Simulation summary

When ZrO₂ in the tetragonal P42/nmc structure with Sc replacing 6.25% of the cations, charge-balanced by vacancies on 1.56% of the O sites (clamped to the polar phase's (111) plane at +1% biaxial strain, in its own lowest orientation, one quasi-random Zr30Sc2O63 cell) is calculated with r2SCAN+rVV10 (remark: not checked against measurements), the short lattice constant of the pseudocubic cell is 5.097 Å, the intermediate pseudocubic lattice constant is 5.101 Å and the largest of the three pseudocubic cell lengths is 5.206 Å.